compound  space group  system  method  remark  result
polar orthorhombic (Pca21) HfO2 with Y on 6.25% of the cation sites and W on 3.12% of the cation sites  -  zero stress, single Hf29Y2WO64 SQS, lowest-energy unconstrained switching path found, 32 f.u. reversed  HSE06 on r2SCAN+rVV10 geometries  not checked against measurements  polarisation switching barrier 43.2 meV per formula unit
amorphous Ga-Zn-O with Ga:Zn = 1:5  -  O atom (bonded to 1 Ga and 2 Zn; to 1 Ga and 3 Zn without the defect; 3.72 Å from the defect) at interstitial H (charge +1; as a hydroxyl; nearest metals Zn at 2.3 Å, Zn at 2.3 Å, Zn at 2.4 Å, Zn at 2.6 Å and Zn at 2.9 Å)  HSE06 on r2SCAN geometries  such values missed their lab check; a learned potential made the glass  ¹⁷O QCC (C_Q) 4.45 MHz
intermediate in the aqueous cleavage of the Si-H bond of Si(SiH3)(OH)2-H (a cluster model of silicon) by HF2⁻ with NH4⁺  -  3 further explicit waters, etchant at 1 mol/L, its parts already together, associative path; at this point: adduct  ωB97M-V/SMD//B3LYP-D4  -  WBI(Si–H_leaving) 0.85; IAO net charge q(Si) of the central atom 1.25 e; leaving H atom charge (IAO) -0.23 e; Si-F Wiberg bond order (new bond) 0.37
α-Al2O3  R-3c  Mg on Al's site next to Mg on Al's site, charge +1, spin 3/2, about C1 symmetry, nucleus: O with 3 Al at 1.86 to 2.19 Å and 1 Mg at 1.97 Å, 2.95 Å from the atom with the most spin  r2SCAN on HSE06 geometries  the ground state is unsure; in a test radical the isotropic part was over 25% off the all-electron value  ¹⁷O A_iso -21.7 MHz; anisotropic ¹⁷O hyperfine coupling constant b (A∥ = a + 2b) -28.2 MHz
WF6 on β-Si3N4(0001) with 6.0 Cl and 6.0 NH per nm²  -  coverage 0.67 per nm², reacted: split into WF5Cl (with Cl from the surface, unbound) and F (on Si), 1 W-F bond opened  r2SCAN+rVV10  not checked against measurements; other products may be lower  reactive chemisorption energy, gas-phase reference (negative = exothermic) -0.70 eV
aminated monoclinic HfO2(001), with 3.8 bridging NH2 and 3.8 bridging OH per nm²  -  band of the Hf-Cl stretch of Cl bonded to Hf (the higher in wavenumber of 2 such; one mode per cell) at the reacting site after the step N-H* + HfCl4 → N-HfCl3* + HCl, 1.1 nm² cell  PBEsol  not checked against measurements; the product may have lower forms; rough, from few k-points  IIR per cell (in-plane, x + y) 56 km/mol
InAlP2 (P-4m2) with Sn on 3.12% of the Al sites (3.4×10²⁰ cm⁻³)  -  ordered alloy, periodic array of neutral dopants, at the undoped r2SCAN lattice, no spin-orbit coupling  LAK on r2SCAN geometries  not checked against measurements  total spin moment per impurity 0.99 μB; local magnetic moment of Sn 0.17 μB; moment carried by the atoms neighbouring tin 0.33 μB
amorphous indium gallium zinc oxide with an atomic ratio of In:Ga:Zn = 2:1:1  -  In atom (bonded to 6 O; 3.60 Å from the defect) at an O vacancy (charge +2; the missing O was bonded to 1 In and 2 Ga; nearest metals Ga at 1.7 Å, Ga at 2.2 Å, In at 2.3 Å, Zn at 3.1 Å and In at 3.3 Å)  r2SCAN  such values missed their lab check, which had only other elements; a learned potential made the glass; includes a lasting rearrangement of the glass  ¹¹⁵In quadrupolar coupling constant C_Q -170 MHz; ηQ 0.82
polar o-phase (Pca21) Hf0.5Zr0.5O2(001) with RuAl(110) top and bottom contacts shorted together  -  8 cation planes thick, ordered alloy, CsCl-type RuAl strained to fit the film, abrupt single-domain model, polarization counted from cubic fluorite, with 1/2 O removed for each outermost cation at its top interface, polarized toward the top interface  HSE06 band edges on the r2SCAN+rVV10 line-up  this method missed its lab check  Φn (P pointing away from the interface) 2.09 eV; electron Schottky barrier height with polarization pointing toward the interface 2.06 eV; hole barrier height for polarization directed away from the interface 3.69 eV; hole barrier Φh at the interface with positive bound polarization charge 3.72 eV
4H-SiC  P6_3mc  Re substituting for Si, 4H polytype, hexagonal Si site, charge state +1, 2 unpaired electrons, free-carrier scattering neglected, defect concentration 1×10²⁰ cm⁻³, T = 300 K, RTA  PBEsol (partly with r2SCAN force constants) + T-matrix and Boltzmann transport  the same calculation in r2SCAN missed its lab check on dopants that give free carriers; the defect's scattering is probably a little low; leaves out scattering by the defect's spin or reorientation; from a small supercell, whose images affect the defect strongly  phonon frequency f_50 at 50% of the accumulated κph 5.7 THz; Λph at 50% cumulative κph 99 nm
reaction in which H2O2 oxidizes the Si-Si bond of the silicon model cluster SiF3-SiH2OH in water  -  1 M etchant, +3 explicit H2O, multi-step oxidation  DLPNO-CCSD(T)/CBS//B3LYP-D4 plus ωB97M-V/SMD solvation  this method missed its lab check; in ωB97M-V/SMD it lies below a neighboring minimum, so is no barrier from that side  Gibbs energy ΔG of transition state 2 (transfer of hydrogen) relative to the infinitely separated reactants at 25 °C 33.6 kJ mol⁻¹
Al(C2H5)3 adsorbate on Al-terminated Al3Ta(110) bearing 15.1 F atoms nm⁻²  -  A = 1.4 nm²  RPBE//rev-vdW-DF2  the same calculation in rev-vdW-DF2 missed its lab check on clean surfaces; the surface itself rearranges; the layer has a lower arrangement that the search missed; the search may have missed a lower arrangement of the layer; may include a further rebuilding of the surface  surface binding energy of the adsorbate, Eb (negative if bound) -0.06 eV
α-Ga2O3  -  Fe substituting for Ga, orientation-averaged, defect charge +2, spin moment 3 μB, concentration 1·10²⁰ cm⁻³, neglecting scattering by free electrons and holes  r2SCAN + T-matrix and Boltzmann transport  this method missed its lab check on dopants that give free carriers; the defect's scattering is probably a little low; leaves out scattering by the defect's spin or reorientation  lattice thermal conductivity κL at room temperature for a boundary mean free path of 20 nm 5.48 W/m·K; lattice thermal conductivity κL at room temperature for a boundary mean free path of 100 nm 8.35 W/m·K; lattice thermal conductivity κL at room temperature for a boundary mean free path of 1000 nm 12.3 W/m·K
aqueous cleavage of the Si-H bond of SiH-H on an edge of a ten-atom cage cut from silicon and capped with H, as on a (100) face (a cluster model of silicon) by HF with H3O⁺  -  explicit solvation by 3 extra waters, 1 molar etchant in preassociated form, direct channel, not via an adduct  LC-ωPBE-D3(BJ)/SMD//B3LYP-D4  this method missed its lab check; the change with temperature is unreliable  log10 k (Eyring, per bond, k in s⁻¹, 80 °C, 1 M preassociated etchant) -3.6
polar orthorhombic (Pca21) Hf0.5Zr0.5O2 with Sc on 12.5% of the cation sites and Mo on 6.25% of the cation sites  -  fully relaxed, single Hf13Zr13Sc4Mo2O64 SQS  r2SCAN+rVV10  not checked against measurements  Hill-averaged bulk modulus 188 GPa; modulus of rigidity (Hill average) 102 GPa
isolated Au atom adsorbed on the bare (10-10) facet of wurtzite ZnO  -  -  rev-vdW-DF2  the same calculation in r2SCAN+rVV10 missed its lab check on barriers  lowest-barrier direction's hop activation energy 0.185 eV; second-lowest directional hopping barrier for surface diffusion 0.513 eV